Ca₅ZnO₆ (C2/m) by G0W0 from r2SCAN (with r2SCAN's spin-orbit coupling added) => theoretical min. direct gap (G0W0, incl. SOC) 5.79 eV, theoretical G₀W₀+SOC gap difference Eg(direct) − Eg(fundamental) 0.00 eV
Li₄Co₃Fe₃Sb₂O₁₆ (P1) by r2SCAN+U+rVV10 => incompressibility 153 GPa